rhombohedral Pt₂KS₃ (space group R-3m, rhombohedral) / r2SCAN+rVV10 / total magnetic moment per atom: 0.0 Bohr magnetons per atom
monoclinic ZnGeCl₄ (space group P2₁/c, monoclinic) / r2SCAN+D4 / total magnetic moment per atom: 0.0 Bohr magnetons per atom
monoclinic YLiCl₄ (space group P2/c, monoclinic) / r2SCAN+rVV10 / total magnetic moment per atom: 0.0 Bohr magnetons per atom
Cs2LiCoBr6 (space group P-3m1) / r2SCAN+rVV10 / total magnetic moment per atom: 0.0 Bohr magnetons per atom
trigonal InSbTe₃ (space group P3m1, trigonal) / r2SCAN+rVV10 / total magnetic moment per atom: 0.0 Bohr magnetons per atom
cubic RhKCs₂F₆ (space group Fm-3m, cubic) / r2SCAN+rVV10 / total magnetic moment per atom: 0.0 Bohr magnetons per atom
TaNi2 (space group I4/mmm) / r2SCAN+rVV10 / total magnetic moment per atom: 0.0 Bohr magnetons per atom
triclinic NaSnSO₄F (space group P-1, triclinic) / r2SCAN+rVV10 / total magnetic moment per atom: 0.0 Bohr magnetons per atom
orthorhombic PaThB₄C₂ (space group Pmm2, orthorhombic) / PBEsol / total magnetic moment per atom: 0.0 Bohr magnetons per atom
rhombohedral Mo₂ScB₆ (space group R-3m, rhombohedral) / r2SCAN / total magnetic moment per atom: 0.0 Bohr magnetons per atom
orthorhombic Zr₂ScCTe (space group Cmcm, orthorhombic) / r2SCAN / total magnetic moment per atom: 0.0 Bohr magnetons per atom
trigonal Bi₄Pd₃K (space group P-3m1, trigonal) / r2SCAN / total magnetic moment per atom: 0.0 Bohr magnetons per atom
orthorhombic ScCsO₂ (space group Pna2₁, orthorhombic) / r2SCAN+rVV10 / total magnetic moment per atom: 0.0 Bohr magnetons per atom
Th3Ti2N6 (space group I4/mmm) / r2SCAN / total magnetic moment per atom: 0.0 Bohr magnetons per atom
tetragonal Zn₂CuIr₅B₂ (space group P4/mbm, tetragonal) / r2SCAN / total magnetic moment per atom: 0.0 Bohr magnetons per atom
tetragonal ordered Hg₀.₅Zn₀.₅ (space group P4/mmm, tetragonal) / r2SCAN / total magnetic moment per atom: 0.0 Bohr magnetons per atom
BaSrO2 (space group R-3m) / HSE06+D3 / total magnetic moment per atom: 0.0 Bohr magnetons per atom
orthorhombic Zr₂HIBr₅ (space group Amm2, orthorhombic) / optB86b-vdW / total magnetic moment per atom: 0.0 Bohr magnetons per atom
tetragonal Pd₅SbAs (space group P4/mmm, tetragonal) / r2SCAN / total magnetic moment per atom: 0.0 Bohr magnetons per atom
orthorhombic Nb₃O₂Cl₅ (space group Pnnm, orthorhombic) / r2SCAN+rVV10 / total magnetic moment per atom: 0.0 Bohr magnetons per atom
rhombohedral Be₃NiTi₂ (space group R-3m, rhombohedral) / r2SCAN / total magnetic moment per atom: 0.3 Bohr magnetons per atom
Li7Zn6BeN7 (space group R3) / HSE06 / total magnetic moment per atom: 0.0 Bohr magnetons per atom
monoclinic PdMgK₂F₆ (space group C2/m, monoclinic) / rev-vdW-DF2 / total magnetic moment per atom: 0.0 Bohr magnetons per atom
K2PtH5 (space group P4/mmm) / r2SCAN+rVV10 / total magnetic moment per atom: 0.0 Bohr magnetons per atom
tetragonal BeCu₃P₂ (space group P-4m2, tetragonal) / r2SCAN / total magnetic moment per atom: 0.0 Bohr magnetons per atom
rhombohedral K₄Li₃Be₃BF₁₆ (space group R3c, rhombohedral) / PBEsol / total magnetic moment per atom: 0.0 Bohr magnetons per atom
hexagonal Hf₂ScN (space group P6₃/mmc, hexagonal) / r2SCAN / total magnetic moment per atom: 0.0 Bohr magnetons per atom
cubic In₃HgPd₄ (space group Im-3m, cubic) / PBEsol / total magnetic moment per atom: 0.0 Bohr magnetons per atom
Ac2GeTe7 (space group Cmm2) / r2SCAN+D4 / total magnetic moment per atom: 0.0 Bohr magnetons per atom
monoclinic Pd₂BaS₄ (space group P2₁/m, monoclinic) / r2SCAN+rVV10 / total magnetic moment per atom: 0.0 Bohr magnetons per atom
SrGa2HBr5 (space group P212121) / r2SCAN / total magnetic moment per atom: 0.0 Bohr magnetons per atom
monoclinic ZrOF₂·6H₂O (space group P2/m, monoclinic) / r2SCAN / total magnetic moment per atom: 0.0 Bohr magnetons per atom